DFT results

According to HSE06-D3(BJ)//r²SCAN+rVV10, the etch step (*O)2Si(OH)2 + HF(g) + H2O(g) → (*O)SiF(OH)2 + *OH + H2O(g) (HF breaking the Si-O back bond, with H2O as the proton's relay) on α-quartz SiO2(0001) with 9.7 geminal silanols per nm² (1.44 nm² cell) (remark: not checked against measurements; a better way to the gas may need less) has a desorption energy of the product molecule of 0.61 eV.